First-principles data

a free-standing (110) film of 7 cation layers cut from tetragonal (P42/nmc) Hf0.5Zr0.5O2, indexed on a 3.6 × 3.6 × 5.2 Å cell, Hf and Zr in alternate planes, bare by r²SCAN+rVV10 (remark: not checked against measurements; the film left that phase as it relaxed, and what it became depends on the search) -> avg. cation Bader charge, cation layer no. 1 from higher-vacuum-level surface 2.60 e, avg. cation Bader charge, cation layer no. 2 from higher-vacuum-level surface 2.65 e, avg. cation Bader charge, cation layer no. 3 from higher-vacuum-level surface 2.66 e, avg. cation Bader charge, cation layer no. 4 from higher-vacuum-level surface 2.66 e, avg. cation Bader charge, cation layer no. 5 from higher-vacuum-level surface 2.66 e, avg. cation Bader charge, cation layer no. 6 from higher-vacuum-level surface 2.66 e
unsupported (001) nanosheet comprising 6 cationic layers of m-HfO2 (P21/c), p(2×1) cell, clean slab by r²SCAN+rVV10 (remark: not checked against measurements) -> avg. cation Bader charge, cation layer no. 1 from surface, avg. of both faces 2.59 e, avg. cation Bader charge, cation layer no. 2 from surface, avg. of both faces 2.65 e, avg. cation Bader charge, cation layer no. 3 from surface, avg. of both faces 2.65 e
freestanding (010)-oriented antipolar Pbca ZrO2 thin film with a thickness of 5 cation layers, indices based on a 10.1 × 5.3 × 5.1 Å unit cell, bare surfaces by r²SCAN+rVV10 (remark: not checked against measurements) -> avg. cation Bader charge, cation layer no. 1 from surface, avg. of both faces 2.59 e, avg. cation Bader charge, cation layer no. 2 from surface, avg. of both faces 2.67 e, avg. cation Bader charge, cation layer no. 3 from surface, avg. of both faces 2.68 e
freestanding anatase (I41/amd) TiO2 (100) slab with 8 cation layers, (2×1) cell, 2 H2O(ads)/72 Å² on each side by r²SCAN+rVV10 (remark: not checked against measurements) -> avg. cation Bader charge, cation layer no. 1 from surface, avg. of both faces 2.33 e, avg. cation Bader charge, cation layer no. 2 from surface, avg. of both faces 2.35 e, avg. cation Bader charge, cation layer no. 3 from surface, avg. of both faces 2.36 e, avg. cation Bader charge, cation layer no. 4 from surface, avg. of both faces 2.36 e